At the DFT-r2SCAN level, Yb2PdGe6 (Cmce, no. 64) shows an average net Bader charge per Yb atom of 1.45 e, an average net Bader charge per Pd atom of -0.81 e and an average net Bader charge per Ge atom of -0.35 e.

According to DFT-r2SCAN, Y3CSb (P4/mbm, no. 127) has a mean Bader atomic volume of yttrium of 17.1 Å^3, a mean Bader atomic volume of carbon of 19.5 Å^3 and a mean Bader atomic volume of antimony of 44.8 Å^3.